Calculated properties

We ran PBEsol on r2SCAN geometries on Cu on Ti's site in amorphous TiB2 (mean over sites) (remark: not checked against measurements; a learned potential made the glass; some hops differ from the host atom's; sites were chosen for an easy hop of the host's atom) and found that its defect-pair binding energy with a neighbouring V_Ti (positive: attractive, negative: repulsive) is 0.05 eV and its vacancy-mechanism activation energy referenced to Ti self-diffusion, ΔE$_m$ − E$_b$ with E$_b$ positive for attraction is -1.30 eV.
When an O vacancy in amorphous In-Ga oxide (In:Ga = 2:1) (180-atom sample no. 4) is calculated with HSE06 (remark: a learned potential made the glass; not checked against measurements), the long-range diffusion barrier relative to the most stable site, q = +2 is 1.47 eV.
We ran RPBE//rev-vdW-DF2 on the loss of one Cl atom from adsorbed SiCl$_2$F$_2$ to the Co/Si-terminated CoSi(100) surface, leaving SiClF$_2$* and Cl* (remark: not checked against measurements; an adsorbed state has a lower form, perhaps behind a barrier) and found that its reaction energy for separately adsorbed reactants and products is -0.92 eV.
We ran r2SCAN on a N interstitial defect paired with a N interstitial defect in monoclinic hafnium(IV) oxide (charge state +2, at the O site coordinated by 3 Hf at 2.04–2.14 Å) (remark: such values missed their lab check) and found that its O 1s binding energy shift from the defect-free crystal in the initial-state approximation, for one atom 1.7 Å from the defect centre (lower value of 2 site types at this distance) is 3.41 eV, its O 1s BE(defective) − BE(pristine), initial state only, single atom, higher-valued of 2 kinds of site at 1.7 Å from the defect centre is 3.87 eV, its O 1s binding energy shift relative to defect-free bulk in the initial-state approximation (single atom 2.4 Å from the defect centre) is 0.05 eV, its mean initial-state O 1s binding energy shift of 2 atoms at 2.7 Å from the defect centre, relative to the pristine crystal is 0.30 eV, its O 1s binding energy shift relative to defect-free bulk in the initial-state approximation (single atom 2.8 Å from the defect centre) is 0.53 eV and its initial-state O 1s core-level binding energy shift relative to pristine bulk for an atom 2.9 Å from the defect center (3rd highest value among 3 inequivalent site types at that distance) is 0.40 eV.
When the vapor-phase conversion of TaI$_5$ and AlH$_3$ into TaHI$_4$ and AlH$_2$I by exchange of ligands is calculated with ωB97M-V//ωB97X-D3(BJ) (remark: not checked against measurements), the relative enthalpy ΔH of the singlet TS in step 2 of 2 at 298 K (separated reactants as zero) is -104.5 kJ/mol.
When CF$_2$C(O)CHC(CF$_3$)O adsorbed on the Ru (0001) facet is calculated with rev-vdW-DF2, the minimum bond length from adsorbed-species oxygen to surface ruthenium is 2.04 Å, the minimum bond length from adsorbed-species carbon to surface ruthenium is 2.09 Å, the O–C bond distance in the adsorbate is 1.30 Å, the largest C-C bond length inside the adsorbate is 1.54 Å and the longest intra-adsorbate C-F bond length is 1.38 Å.
When the gas-phase dissociation Ru(C4H6)(CO)3⁻ (rearranged) → Ru(C4H6)(CO)2⁻ + CO (ligand: butadiene) is calculated with ωB97M-V//ωB97X-D3(BJ) (remark: not checked against measurements), the fragmentation energy at 0 K is 0.72 eV.
When perovskite-type SrTiO$_3$ ((110) film clamped to the lattice of SrNbO3, space group Cc, pseudocubic axes a ≤ b) is calculated with PBEsol (remark: not checked against measurements; omits the quantum motion that keeps real SrTiO3 non-polar), the mean Ti polar displacement along the a axis is 0.090 Å, the site-averaged Ti polar displacement δ$_b$ is 0.090 Å and the average polar shift of Ti in the c direction is 0.140 Å.